Crystal & Symmetry & Method & Remark & Energy of formation [eV per atom] \\
\hline
monoclinic Cs$_2$NaInBr$_4$ & P2/m, monoclinic & rev-vdW-DF2 & doubtful: it includes the strain energy of another functional's geometry & -1.71 \\
monoclinic Ag$_2$PbTiS$_2$Se$_2$ & C2, monoclinic & WC & doubtful: it includes the strain energy of another functional's geometry & -0.52 \\
cubic Na$_4$Br$_3$I & Pm$\bar{3}$m, cubic & PET-OMAD-S (machine-learned potential) & - & -1.57 \\
monoclinic Cu$_2$Al$_2$SeS$_3$ & C2, monoclinic & PBEsol & - & -0.78 \\
tetragonal LiSrN & P4$_2$/mmc, tetragonal & PBEsol+D3(BJ) & - & -0.68 \\
orthorhombic Cd$_2$SnSe$_2$S$_2$ & Fmm2, orthorhombic & PET-OMAD-S (machine-learned potential) & - & -0.47 \\
rhombohedral Mo$_2$TaVC$_4$ & R$\bar{3}$m, rhombohedral & SG4 & - & -0.25 \\
Hf2InN & R-3m & rVV10 & - & -0.97 \\
InAl3AsPSb2 & Cm & LDA & - & -0.26 \\
Au2Cu2InSn & I4mm & LDA & doubtful: it includes the strain energy of another functional's geometry & -0.12 \\
CeOsSi3 & I4mm & RPA@r2SCAN & - & -0.60 \\
hexagonal V$_2$Ru$_3$Ir$_3$ & P$\bar{6}$m2, hexagonal & HSE06 & doubtful: it includes the strain energy of another functional's geometry & -0.39 \\